Q: What does r²SCAN give for CaPd4AuSn2 [R-3m]?
A: The density of states at the Fermi level with spin-orbit coupling is 0.36 per eV per atom.